Computed values

1. BaTa$_{4}$C$_{6}$ in P4/mmm, #123: WC electronic density of states near the Fermi level (within about 0.4 eV) 0.546 states/eV per atom
2. BaNiTe$_{2}$O$_{8}$ in R$\bar{3}$, #148: SevenNet-0 (machine-learned potential) lowest zone-center optical phonon frequency (negative if imaginary) 57.05 cm⁻¹
3. Ba$_{3}$SrAu$_{2}$O in C2/m, #12, +0.5% strain applied along the [010] axis: GGA-PBEsol (remark: doubtful: it relaxed to a cell whose proportions differ from the given one's by over 8%) volume per atom 31.1 Å³/atom
4. Ta$_{2}$TiMoSi$_{4}$ in Pmm2, #25, +1% strain applied along the [010] axis: r2SCAN meta-GGA distance from Mo to its farthest first-shell neighbor 2.593 Å, average lateral strain -0.465 %
5. C$_{9}$H$_{9}$ClO$_{3}$ in P2$_{1}$, #4, at 0.5 GPa: r²SCAN+D3(BJ) (remark: without LO-TO splitting) highest optical phonon frequency at Γ 3225 cm⁻¹
6. DyPtSb in I$\bar{4}$m2, #119: GGA-PBEsol unit-cell edge length a 4.620 Å, c lattice constant 6.558 Å, density ρ 11.37 g/cm3, average distance from each atom to its closest neighbor 2.833 Å, shortest Pt–neighbor distance in the first coordination shell 2.833 Å, distance from Pt to its farthest first-shell neighbor 2.833 Å
7. PbHg$_{4}$S$_{5}$ in I4/mmm, #139, at 0.5 GPa: HSE06 hybrid DFT electronic density of states near the Fermi level (within about 0.2 eV) 0.145 states/eV per atom
8. Mn$_{3}$Fe$_{2}$Co$_{2}$ in Fmmm, #69: r2SCAN meta-GGA net magnetic moment μ 2.88 μB per atom
9. Ga$_{7}$N$_{2}$P$_{3}$As$_{2}$ in R3m, #160: r2SCAN meta-GGA volume per atom 18.3 Å³/atom
10. UCoP2 in I4/mmm: r2SCAN meta-GGA electronic density of states near the Fermi level (within about 0.2 eV) 0.764 states/eV per atom, spin polarization around the Fermi energy 65.98 %, highest spin moment of any atom 1.390 Bohr magnetons
11. TaMo$_{2}$W$_{3}$Al$_{2}$ in C2, #5, biaxial ε$_{∥}$ = -1.5%, (001) plane: rev-vdW-DF2 electronic density of states near the Fermi level (within about 0.2 eV) 0.299 states/eV per atom
12. ordered CdSe$_{0.5}$Te$_{0.5}$ in P3m1, #156, biaxial ε$_{∥}$ = +2%, (11$\bar{2}$0) plane: PET-OMAD-S (machine-learned potential) energy relative to the unstrained structure 4.985 meV per atom, avg. in-plane stress (+ = tension) 1.300 GPa
13. GaTaO$_{4}$ (gallium orthotantalate) in P$\bar{4}$2$_{1}$m, #113: SevenNet-0 (machine-learned potential) total energy with respect to the Cmmm-ordered phase 2.589 meV per atom
14. Pt7Co in I4/mmm: GGA-PBEsol (remark: not the ground state) unit-cell edge length a 5.487 Å, c lattice constant 7.752 Å, density ρ 20.27 g/cm3, average distance from each atom to its closest neighbor 2.742 Å
15. ordered MoTe$_{1.75}$Se$_{0.25}$ in Cm, #8, biaxial ε$_{∥}$ = -2.4%, (100) plane: r²SCAN+rVV10 unit-cell edge length a 29.21 Å, unit-cell edge length b 3.431 Å, c lattice constant 5.941 Å, density ρ 7.724 g/cm3, average distance from each atom to its closest neighbor 2.662 Å, shortest Te–neighbor distance in the first coordination shell 2.702 Å
16. CuNbO3 in C2/m, +0.5% uniaxial strain along [001]: GGA-PBEsol (remark: doubtful) electron effective mass 1.91 m₀
17. ordered Cd$_{0.6}$Zn$_{0.4}$Se$_{0.4}$Te$_{0.6}$ in Imm2, #44: HSE06 hybrid DFT theoretical E$_{g}$ 1.49 eV
18. RbKCdTe in F$\bar{4}$3m, #216: GGA-PBEsol density ρ 4.138 g/cm3, average distance from each atom to its closest neighbor 3.622 Å, unit-cell edge length a 8.365 Å, average Cd-site bond length (8 nearest neighbors) 3.622 Å
19. VCo6Ge6 in P6/mmm: GGA-PBEsol theoretical E$_{g}$ 0.00 eV
20. SrAuAs in P6$_{3}$/mmc, #194: r2SCAN meta-GGA volume per atom 24.8 Å³/atom
21. Pt4Cu2InGa in I4/mmm: OFR2 electronic density of states near the Fermi level (within about 0.2 eV) 0.231 states/eV per atom
22. Ge4SeTe3 in Pmc21: r²SCAN+rVV10 theoretical direct gap E$_{g}$,dir 0.614 eV
23. Ta3WTi2C6 in P-3m1, +1% uniaxial strain along [11-20]: WC theoretical E$_{g}$ 0.00 eV
24. Ag$_{3}$AuCd$_{2}$O$_{8}$ in P$\bar{1}$, #2, biaxial ε$_{∥}$ = -1.2%, (010) plane: HSE06 hybrid DFT theoretical E$_{g}$ 2.10 eV
25. Si$_{3}$Ge$_{4}$ in C2/m, #12, at 2 GPa: GFN1-xTB (tight binding) theoretical direct gap E$_{g}$,dir 0.658 eV
26. Mo2GaC in P-6m2: MACE-MPA-0 (machine-learned potential) lowest zone-center optical phonon frequency (negative if imaginary) 96.72 cm⁻¹
27. MnTeS2 in R-3m, +1% biaxial strain in the (0001) plane: DFT-LDA volume per atom 18.8 Å³/atom
28. CsRbMnCl$_{4}$Br$_{2}$ in I$\bar{4}$m2, #119: TASK net magnetic moment μ 0.33 μB per atom
29. ordered Hf$_{0.5}$Ti$_{0.5}$Te$_{2}$ in Imma, #74: r²SCAN+rVV10 (remark: doubtful: it includes the strain energy of another functional's geometry) total-energy difference E − E_P2/c 28.14 meV per atom
30. BeCu3Te4 in P-43m: HSE06 hybrid DFT Poisson's ratio (Hill) 0.404, polycrystalline longitudinal sound velocity 3.479 km s⁻¹, aggregate shear-wave velocity V$_{S}$ 1.399 km s⁻¹, elastic-constant Debye temperature T$_{D}$ 162.7 K
31. MgTe (magnesium telluride) in F$\bar{4}$3m, #216, ε = -4.5% along [111], all other strain components zero: GGA-PBEsol optical transition energy (median) 4.961 eV, energy relative to the unstrained structure 13.05 meV per atom, uniaxial tensile stress (negative in compression) -2.671 GPa
32. 1T-hafnium(IV) selenide, +1.5% strain applied along the [1$\bar{1}$00] axis: HSE06+D3 unit-cell edge length a 3.776 Å, c lattice constant 6.320 Å, density ρ 7.223 g/cm3, average distance from each atom to its closest neighbor 2.661 Å, shortest Se–neighbor distance in the first coordination shell 2.661 Å, distance from Se to its farthest first-shell neighbor 2.674 Å [measured: unstrained HfSe2 (P-3m1): density = 7.46 g/cm³; unstrained HfSe2 (octahedral coordination, P-3m1): a = 3.748, c = 6.159 Å]